crystal & space group & system & theory & remark & result \\
\hline
Au$_{2}$La$_{3}$Si$_{4}$ (010) & C2/m, no. 12 & 6.4 Å film & BEEF-vdW & doubtful: it includes the strain energy of another functional's geometry & surface energy γ 1.14 J/m^2 \\
Bi$_{2}$ScZr$_{3}$La$_{4}$Sb$_{2}$ & C2, no. 5 & - & r2SCAN & - & cell volume per atom 29.1 Å³/atom \\